DFT results

TiIr2Ge in No. 225 (in the FeIr2Ge lattice) was studied in rSCAN, where its average DOS within approximately ±0.2 eV of the Fermi level equals 1.525 states/eV per atom and its mean magnitude of the group velocity on the Fermi surface equals 2.035 10⁵ m/s.
Within PET-OMAD-S (machine-learned potential), Hf2CoNi3Si4 in No. 8 ([001], [010] shear strain component = +1.5%) is found to have a strain energy Es of 0.658 meV/atom and a shear component of the stress tensor of 1.064 GPa.
GeSb4Se7 in No. 164 (uniaxially strained by +1.5% along [1-100]) was studied in r2SCAN+rVV10, where its lattice constant a equals 4.061 Å, its c-axis lattice parameter equals 22.40 Å, its density equals 5.828 g/cm³, its mean NN distance equals 2.813 Å, its shortest Se–neighbor distance in the first coordination shell equals 2.787 Å and its d_max from Se to its first coordination shell equals 3.003 Å.
Within r2SCAN, Ti8Fe6CoIr in No. 139 (remark: doubtful) is found to have an E_f of -0.37 eV/atom.
Within PET-OMat-S (machine-learned potential), Mg2GdAg in No. 139 is found to have an E_f of -0.10 eV/atom.
Within HSE06, Na3InCl6 in No. 146 (at a pressure of 4 GPa) is found to have a ΔV/V of -11.97 %.
Within PBEsol, Fe3CoPt2Ni2 in Pmmm is found to have a lattice constant a of 3.654 Å, a b lattice parameter of 3.672 Å, a c-axis lattice parameter of 7.169 Å, a density of 12.67 g/cm³, a mean NN distance of 2.551 Å and a shortest Fe–neighbor distance in the first coordination shell of 2.539 Å.
Fe5Pt6Mn in No. 65 was studied in PET-OMat-S (machine-learned potential), where its volume per atom equals 14.1 Å³ per atom.
Within PBEsol, V2Ag5 in No. 139 (in the Ti2Ag5 lattice) is found to have a mean NN distance of 2.757 Å and an avg. NN distance at the V site (12 neighbors) of 2.754 Å.
Within PBEsol+DMFT, Co3Au3Sn2 in No. 6 (uniaxially strained by +2% along [010]) is found to have a highest long-lived on-site d-electron moment in the paramagnetic (PM) phase of 0.698 Bohr magnetons, a largest instantaneous d-shell magnetic moment of 1.524 Bohr magnetons and an effective mass enhancement of 2.162.
Ca2Pb4Se3S3 in No. 10 was studied in HISS, where its volume per atom equals 26.9 Å³ per atom.
Within M06-2X, PbCdSTe in R3m (at 0.5 GPa) is found to have a theoretical band gap of 3.14 eV.
NaLuRhSb in No. 215 was studied in mBEEF (remark: doubtful: it includes the strain energy of another functional's geometry), where its total-energy difference E − E(ordered F-43m) equals 157.6 meV/atom.
Within HSE06, SrPbW2Se8 in No. 82 is found to have a theoretical Eg^dir of 1.373 eV and a hole effective mass (harmonic mean over directions) of 0.985 mₑ.
Within PBEsol, La5ZnPb3 in No. 193 ((0001) biaxial strain, ε∥ = +1.6%, ε⊥ = 0) is found to have a theoretical band gap of 0.00 eV.
Cd6S2Se3Te in No. 6 (uniaxially strained by +1.6% along [001]) was studied in GLLB-SC, where its hole effective mass (harmonic mean over directions) equals 0.310 mₑ.